r²SCAN-D4/SMD//B3LYP-D4 run on Hf-O bond breaking by HF2⁻(aq) in HfO2 modeled as a HfF3-OHf(OH)3 cluster, 3 additional explicit H₂O, etchant at 1 mol L⁻¹, path starting with binding of the new group at the metal center (remark: this method missed its lab check; the metal has fewer neighbors than in many solids, so may react far more easily than its film; the metal may hold too few waters; ωB97M-V's barriers on metals are below measured ones; forms with a further bridge, which can be much lower, were left out) finished: overall free-energy barrier ΔG‡ (25 °C, largest climb from the reactants or any earlier minimum) = 54.0 kJ mol⁻¹, lg(k/s⁻¹) per bond from Eyring theory at 25 °C and c(etchant) = 1 mol/L = 3.3
r²SCAN-D4/SMD//B3LYP-D4 run on splitting of the Ti–N bond of Ti(OH)3-NHTi(OH)3 (a molecular model of the oxidised surface of titanium nitride) on reaction with NH3 in water, 3 additional explicit H₂O, etchant at 1 mol L⁻¹, path starting with binding of the new group at the metal center (remark: this method missed its lab check; the metal has fewer neighbors than in many solids, so may react far more easily than its film; the metal may hold too few waters; ωB97M-V's barriers on metals are below measured ones; forms with a further bridge, which can be much lower, were left out) finished: overall free-energy barrier ΔG‡ (25 °C, largest climb from the reactants or any earlier minimum) = 29.9 kJ mol⁻¹, lg(k/s⁻¹) per bond from Eyring theory at 25 °C and c(etchant) = 1 mol/L = 7.6
LC-ωPBE-D3(BJ)/SMD//B3LYP-D4 run on Si–O bond-breaking reaction of the SiO2 model cluster Si(OSiH3)(OH)2-OH with HF and HCl in water, 3 extra explicit H2O, [preassociated etchant] = 1 M, associative alternative to the lowest-energy path found (remark: this method missed its lab check) finished: overall free-energy barrier ΔG‡ (25 °C, largest climb from the reactants or any earlier minimum) = 60.6 kJ mol⁻¹
ωB97M-V/C-PCM//B3LYP-D4 run on Si-Ge hydrolysis step in acidic wet etching of SiGe (modeled by the Si(GeH3)2(OH)-GeH3 cluster) with aqueous H3O⁺, 3 additional explicit water molecules, 1 M etchant, direct pathway without adduct formation (remark: this method missed its lab check; probably too high, as the hydronium must stay beside the bond; ωB97M-V's barriers for Ge and SiGe are far above those from measured etch rates) finished: overall free-energy barrier ΔG‡ (25 °C, largest climb from the reactants or any earlier minimum) = 165.8 kJ mol⁻¹, lg(k/s⁻¹) per bond from Eyring theory at 25 °C and c(etchant) = 1 mol/L = -16.3
LC-ωPBE-D3(BJ)/SMD//B3LYP-D4 run on the aqueous oxidation of the Si-Si bond of Si(OH)3-SiH(SiH3)2 (a cluster model of silicon) by HO2⁻, 3 further explicit waters, etchant at 1 mol/L, multistep oxidation (remark: this method missed its lab check) finished: overall free-energy barrier ΔG‡ (25 °C, largest climb from the reactants or any earlier minimum) = 60.7 kJ mol⁻¹, lg(k/s⁻¹) per bond from Eyring theory at 25 °C and c(etchant) = 1 mol/L = 2.2
ωB97M-V/C-PCM//B3LYP-D4 run on In-O bond breaking by HF2⁻(aq) in In2O3 modeled as an In(OH)F(H2O)-OIn(OH)2(H2O) cluster, 3 additional explicit water molecules, 1 M etchant, alternative to the lowest pathway found, incoming group binds to the metal first (remark: this method missed its lab check; the metal has fewer neighbors than in many solids, so may react far more easily than its film; the metal may hold too few waters; ωB97M-V's barriers on metals are below measured ones; forms with a further bridge, which can be much lower, were left out) finished: overall free-energy barrier ΔG‡ (25 °C, largest climb from the reactants or any earlier minimum) = 53.3 kJ mol⁻¹
ωB97M-V/C-PCM//B3LYP-D4 run on the aqueous cleavage of the Al-N bond of Al(OH)2(H2O)-NH2 (a cluster model of AlN) by H3PO4, 3 further explicit waters, etchant at 1 mol/L, an alternative to the lowest path found, a path on which the metal first binds the new group (remark: this method missed its lab check; the metal has fewer neighbors than in many solids, so may react far more easily than its film; the metal may hold too few waters; ωB97M-V's barriers on metals are below measured ones) finished: overall free-energy barrier ΔG‡ (25 °C, largest climb from the reactants or any earlier minimum) = 36.0 kJ mol⁻¹
ωB97M-V/C-PCM//B3LYP-D4 run on the aqueous cleavage of the Si-O bond of Si(CH3)(OH)2-OSiH3 (a cluster model of a low-k organosilicate) by acetic acid, 3 further explicit waters, etchant at 1 mol/L, associative path (remark: this method missed its lab check) finished: overall free-energy barrier ΔG‡ (25 °C, largest climb from the reactants or any earlier minimum) = 84.7 kJ mol⁻¹, lg(k/s⁻¹) per bond from Eyring theory at 25 °C and c(etchant) = 1 mol/L = -2.0
PBE0-D3(BJ)/SMD//B3LYP-D4 run on Si-O bond of Si(OH)3-OC2H5 (model cluster of deposited SiO2) cleaved in water by HF, 3 additional explicit waters, etchant concentration 1 mol/L, associative mechanism, alternative to the lowest-energy path located (remark: this method missed its lab check) finished: overall free-energy barrier ΔG‡ (25 °C, largest climb from the reactants or any earlier minimum) = 67.9 kJ mol⁻¹
ωB97M-V/SMD//B3LYP-D4 run on attack of two HF molecules in water that cleaves the Si–O bond of Si(OH)2F-OSiH3 (a molecular model of SiO2), associative (A) path, second alternative to the lowest found, 3 added explicit waters, 1 M preassembled etchant (remark: this method missed its lab check) finished: overall free-energy barrier ΔG‡ (25 °C, largest climb from the reactants or any earlier minimum) = 49.9 kJ mol⁻¹
ωB97M-V/SMD//B3LYP-D4 run on the aqueous cleavage of the Hf-O bond of Hf(OH)3-OY(OH)2(H2O) (a cluster model of doped or mixed HfO2) by H3PO4, 3 further explicit waters, etchant at 1 mol/L, a path on which the metal first binds the new group (remark: this method missed its lab check; the metal has fewer neighbors than in many solids, so may react far more easily than its film; the metal may hold too few waters; ωB97M-V's barriers on metals are below measured ones; forms with a further bridge, which can be much lower, were left out) finished: maximum Gibbs energy rise from the reactants or any on- or off-path minimum to a later transition state at 25 °C = 48.7 kJ mol⁻¹, lg(k/s⁻¹) per bond from Eyring theory at 25 °C and c(etchant) = 1 mol/L = 4.3
PBE0-D3(BJ)/SMD//B3LYP-D4 run on the aqueous cleavage of the Zn-Se bond of Zn(OH)(H2O)2-SeH (a cluster model of ZnSe) by acid hydrolysis with H3O⁺, 3 further explicit waters, etchant at 1 mol/L, hydrolysis (remark: this method missed its lab check; the metal has fewer neighbors than in many solids, so may react far more easily than its film; the metal may hold too few waters; ωB97M-V's barriers on metals are below measured ones) finished: overall free-energy barrier ΔG‡ (25 °C, largest climb from the reactants or any earlier minimum) = 54.8 kJ mol⁻¹, lg(k/s⁻¹) per bond from Eyring theory at 25 °C and c(etchant) = 1 mol/L = 3.2